| Formula | Case | Theory | Remark | E_B(Cl 2p3/2) (adsorbate-free surface E_vac = 0, calibrated to one experimental line) [eV] |
|---|---|---|---|---|
| OH-terminated amorphous HfO₂ (6.7 OH nm⁻²) | Cl atom (in AlCl2; bonded to Al; accepting 2 H bonds from O) of the adsorbed product of the step O-H* + AlCl3 → O-AlCl2* + HCl, coverage 0.84 per nm² | HSE06 ΔSCF on r²SCAN+rVV10 geometries | its lab check passed, but had no case like this; one small patch, and a learned potential made the glass; the product may have lower forms | 203.62 |